{"compound": "HgCd₂SSe₂", "space_group": "Cmc2₁, No. 36", "method": "r2SCAN", "reciprocal of the direction-averaged inverse hole effective mass [m0]": 0.234}
{"compound": "Pt₄Ti₄Si₃Ge", "space_group": "P4̄3m, No. 215", "method": "r2SCAN", "reciprocal of the direction-averaged inverse hole effective mass [m0]": 0.679, "polycrystalline shear modulus in the Voigt-Reuss-Hill approximation [GPa]": 74.81, "E_VRH [GPa]": 196.7, "frequency of the highest optical mode at Γ in the computed cell [1/cm]": 366.8, "excess enthalpy over a mechanical mixture of F4̄3m TiPtGe and F4̄3m TiPtSi [meV per atom]": -0.775, "Hill-averaged Poisson ratio": 0.315}
{"compound": "InAlHgSe₄", "space_group": "I4̄, No. 82", "method": "LDA", "reciprocal of the direction-averaged inverse hole effective mass [m0]": 0.200, "excess enthalpy over a mechanical mixture of I4̄ HgIn₂Se₄ and I4̄ HgAl₂Se₄ [meV per atom]": 3.027}
{"compound": "Ca3SrNb2O9", "space_group": "P-3m1", "method": "r2SCAN+rVV10", "remark": "doubtful", "reciprocal of the direction-averaged inverse hole effective mass [m0]": 1.859}